formula & symmetry & system & theory & result & experiment \\
\hline
zinc-blende magnesium telluride & - & -1% uniaxial strain parallel to [110] & r2SCAN & crystal density 3.755 g/cm3; nearest-neighbor distance averaged over all atoms 2.792 Å; distance from tellurium to the closest atom in its first coordination shell 2.792 Å; maximum distance from Te to its first-shell neighbors 2.797 Å; average transverse strain 0.325 % & unstrained MgTe (hexagonal, P63mc): density = 3.86 g/cm³ \\
CdZnSeTe & P3m1, no. 156 & - & PET-OMat-S (machine-learned potential) & lowest zone-center optical phonon frequency (negative if imaginary) 17.76 1/cm & - \\